First-principles data

Calculations on CrGe₂Se₂S in Immm with r2SCAN yield a mean distance from S to its 6 nearest neighbours of 2.681 Å. Calculations on Yb2SO in P4/mmm with PBE yield a mean distance from S to its 6 nearest neighbours of 2.625 Å.